substitutional Zn at a site 2.2 Å below the W(110) surface by RPBE on rescaled rev-vdW-DF2 geometries (remark: the same calculation in rev-vdW-DF2 missed its lab check on pure metals) -> E_f(Zn_W) with respect to solid Zn and W 1.26 eV, energy change on moving the impurity to this site from an equivalent site 4.4 Å below the surface 0.10 eV
In in place of one Mo atom 3.0 Å below the Mo(100) surface by BEEF-vdW on rescaled rev-vdW-DF2 geometries (remark: the same calculation in rev-vdW-DF2 missed its lab check on pure metals) -> reaction energy of In-for-Mo substitution by InH3 gas, with 3/2 H2(g) and solid Mo as by-products -1.00 eV, energy change on moving the impurity to this site from an equivalent site 4.6 Å below the surface -0.43 eV
substitutional C at a lattice site 2.0 Å below the ferromagnetic Ni(111) surface, relaxed C position: off-site by RPBE on rescaled rev-vdW-DF2 geometries (remark: the same calculation in rev-vdW-DF2 missed its lab check on pure metals) -> reaction energy for replacing one Ni with C, consuming CH4(g) and forming 2 H2(g) and ferromagnetic Ni(s) 3.05 eV, energy change on moving the impurity to this site from an equivalent site 4.0 Å below the surface -0.36 eV
one Hf atom replacing one Al atom 1.1 Å under the Al-terminated (110) face of Al3Ta by BEEF-vdW on rescaled rev-vdW-DF2 geometries (remark: the same calculation in rev-vdW-DF2 missed its lab check on pure metals) -> E_f(Hf_Al) with respect to solid Hf and Al 0.69 eV, energy change on moving the impurity to this site from an equivalent site 4.0 Å below the surface -0.01 eV
B in place of one Si atom 0.3 Å below the Si-terminated C49-TiSi2(021) surface, axes a < c < b, B relaxes off the site by RPBE on rescaled rev-vdW-DF2 geometries (remark: the same calculation in rev-vdW-DF2 missed its lab check on pure metals; the real surface would probably be partly covered by its own adatoms) -> reaction energy of B-for-Si substitution by BH3 gas, with 3/2 H2(g) and solid Si as by-products 0.35 eV, energy change on moving the impurity to this site from an equivalent site 5.1 Å below the surface -0.17 eV
substitutional Na on the Ru site in amorphous Ru37Ta37N26, mean value over the sites sampled by PBEsol on r2SCAN geometries (remark: not checked against measurements; a learned potential made the glass; only 2 sites gave a value) -> ΔE_sub, reference: bulk Na, bulk Ru 2.28 eV
W in place of one Al atom in the top plane of the Al/Ir-terminated IrAl(110) surface by RPBE on rescaled rev-vdW-DF2 geometries (remark: the same calculation in rev-vdW-DF2 missed its lab check on pure metals) -> E_f(W_Al) with respect to solid W and Al 2.28 eV, energy change on moving the impurity to this site from an equivalent site 4.4 Å below the surface -0.87 eV
substitutional W on the Ru site in amorphous Ru80P20, mean value over the sites sampled by PBEsol on r2SCAN geometries (remark: not checked against measurements; a learned potential made the glass) -> ΔE_sub, reference: bulk W, bulk Ru -0.43 eV
one Pt atom replacing one Al atom 1.1 Å under the Al-terminated (110) face of Al3Ti by BEEF-vdW on rescaled rev-vdW-DF2 geometries (remark: the same calculation in rev-vdW-DF2 missed its lab check on pure metals) -> E_f(Pt_Al) with respect to solid Pt and Al -0.71 eV, energy change on moving the impurity to this site from an equivalent site 4.0 Å below the surface -0.81 eV
substitutional Rh on the Ti site in amorphous Ti42C17N41, mean value over the sites sampled by PBEsol on r2SCAN geometries (remark: not checked against measurements; a learned potential made the glass) -> ΔE_sub, reference: bulk Rh, bulk Ti 3.61 eV
substitutional Ge atom in the top layer of Ta(110) by BEEF-vdW on rescaled rev-vdW-DF2 geometries (remark: the same calculation in rev-vdW-DF2 missed its lab check on pure metals) -> E_f(Ge_Ta) with respect to solid Ge and Ta -1.20 eV, energy change on moving the impurity to this site from an equivalent site 4.6 Å below the surface -0.95 eV
Ga in place of one Si atom 0.6 Å below the Ni-terminated δ-Ni2Si(100) surface, axes b < a < c by rev-vdW-DF2 (remark: this method missed its lab check on pure metals; the clean slab may be magnetic) -> reaction energy of Ga-for-Si substitution by GaH3 gas, with 3/2 H2(g) and solid Si as by-products -1.02 eV